{"formula": "tetragonal Zn₂CdSSe₂(100) surface", "sg": "I4̄m2, #119", "case": "4.0 Å slab", "xc": "DFT (PBEsol)", "electron affinity [eV]": 3.49}
{"formula": "orthorhombic VLiRb₂S₄(010) surface", "sg": "Fddd, #70", "case": "9.8 Å slab", "xc": "DFT-LDA", "electron affinity [eV]": 4.20}
{"formula": "orthorhombic VK₂Cl₃F(010) surface", "sg": "Immm, #71", "case": "4.9 Å slab", "xc": "HSE06 hybrid DFT", "remark": "not the ground state", "electron affinity [eV]": 1.42}
{"formula": "orthorhombic Ga₄InPAs₄(010) surface", "sg": "Imm2, #44", "case": "8.1 Å slab", "xc": "mTASK", "electron affinity [eV]": 3.22}
{"formula": "SrZnOTe", "sg": "Cmc21", "case": "(100) surface, 10.6 Å film", "xc": "r2SCAN+rVV10", "electron affinity [eV]": 2.57}
{"formula": "trigonal CeH₂P₂O₆", "sg": "P3̄m1, #164", "case": "sheet, 1 ML", "xc": "r2SCAN+D3(BJ)", "electron affinity [eV]": 5.33}
{"formula": "pyrite-type lead dioxide(001) surface", "case": "10.8 Å slab", "xc": "HSE06 hybrid DFT", "electron affinity [eV]": 7.66}
{"formula": "orthorhombic copper(II) tantalate(100) surface", "sg": "Imm2, #44", "case": "11.3 Å slab", "xc": "DFT (PBEsol)", "electron affinity [eV]": 6.39}
{"formula": "Ga3P2As", "sg": "Cc", "case": "(010) surface, 17.5 Å film", "xc": "DFT-LDA", "electron affinity [eV]": 4.39}
{"formula": "monoclinic AuCsTe₂Se(110) surface", "sg": "C2/c, #15", "case": "11.6 Å slab", "xc": "EV93", "electron affinity [eV]": 3.02}
{"formula": "SrScAgSSe2", "sg": "Cmcm", "case": "(110) surface, 7.7 Å film", "xc": "HSE06 hybrid DFT", "electron affinity [eV]": 2.73}
{"formula": "rhombohedral SbAt₃", "sg": "R3̄, #148", "case": "sheet, 1 ML", "xc": "rVV10", "electron affinity [eV]": 4.25}
{"formula": "monoclinic Ga₂SSeTe(010) surface", "sg": "Cm, #8", "case": "9.7 Å slab", "xc": "MS1", "electron affinity [eV]": 3.71}
{"formula": "Sn3S3Se2Te", "sg": "Cm", "case": "sheet, 1 layer", "xc": "r2SCAN+rVV10", "remark": "doubtful", "electron affinity [eV]": 5.50}
{"formula": "AlGa₃PSb₃", "case": "(11-20) film, ~8 Å thick, indexed on the ordered crystal's axes", "xc": "HSE06 hybrid DFT", "remark": "doubtful: this k-mesh is coarse for a metal", "electron affinity [eV]": 3.73}
{"formula": "orthorhombic strontium peroxide(100) surface", "sg": "Cmcm, #63", "case": "5.2 Å slab", "xc": "HSE06 hybrid DFT", "electron affinity [eV]": 1.08}
{"formula": "MgCdZnS3", "sg": "P63mc", "case": "(10-10) surface, 10.3 Å film", "xc": "r2SCAN meta-GGA", "electron affinity [eV]": 4.05}
{"formula": "orthorhombic HgCu₂GeS₂Te₂(110) surface", "sg": "Fmm2, #42", "case": "8.7 Å slab", "xc": "HSE06 hybrid DFT", "remark": "doubtful: the cells may differ in a second way, such as a distortion that only some of them made, so their differences needn't come from the stated change", "electron affinity [eV]": 4.72}
{"formula": "trigonal ZnHgMg₂Te₄(112̄0) surface", "sg": "P3m1, #156", "case": "11.2 Å slab", "xc": "HSE06 hybrid DFT", "electron affinity [eV]": 3.63}
{"formula": "orthorhombic SnAg₂S₂Se(100) surface", "sg": "Cmc2₁, #36", "case": "18.3 Å slab", "xc": "HISS+SOC", "electron affinity [eV]": 4.25}
{"formula": "monoclinic ZnNaKO₂(001) surface", "sg": "C2/c, #15", "case": "8.9 Å slab", "xc": "DFT-LDA", "electron affinity [eV]": 2.39}
{"formula": "In₄P₃Sb", "case": "(11-20) film, thickness ≈ 11 Å, indexed as {110} in the underlying cubic cell", "xc": "r2SCAN meta-GGA", "electron affinity [eV]": 3.97}
{"formula": "trigonal Sn₃Pb₃S₂Se₄(101̄0) surface", "sg": "P3̄m1, #164", "case": "3.6 Å slab", "xc": "DFT (PBEsol)", "electron affinity [eV]": 3.94}
{"formula": "rhombohedral Ge₅Si₄C(112̄0) surface", "sg": "R3m, #160", "case": "7.6 Å slab", "xc": "DFT-LDA", "electron affinity [eV]": 4.73}
{"formula": "MgBaAsF", "case": "(100) film, ~11 Å thick, indexed on the ordered crystal's axes", "xc": "DFT (PBEsol)", "electron affinity [eV]": 2.49}
{"formula": "copper gallium telluride", "case": "(110) film, thickness ≈ 8 Å, S substituted for the outermost Te", "xc": "SCAN", "electron affinity [eV]": 4.03}
{"formula": "cadmium oxide", "case": "(101) film, thickness: approx. 10 Å", "xc": "r2SCAN meta-GGA", "electron affinity [eV]": 4.74}
{"formula": "tetragonal PuSbTe(100) surface", "sg": "P4/nmm, #129", "case": "4.3 Å slab", "xc": "r2SCAN meta-GGA", "electron affinity [eV]": 5.06}
{"formula": "α-magnesium sesquicarbide(100) surface", "case": "10.5 Å slab", "xc": "r2SCAN meta-GGA", "electron affinity [eV]": 3.27}
{"formula": "trigonal PbCoO₆At(112̄0) surface", "sg": "P312, #149", "case": "5.2 Å slab", "xc": "SOGGA", "electron affinity [eV]": 5.30}
{"formula": "trigonal CaGeSeO₆(112̄0) surface", "sg": "P312, #149", "case": "4.9 Å slab", "xc": "rVV10", "electron affinity [eV]": 3.89}
{"formula": "monoclinic Bi₂Sb₃GaTe₉", "sg": "Cm, #8", "case": "sheet, 2L", "xc": "r2SCAN+D4", "remark": "doubtful", "electron affinity [eV]": 4.79}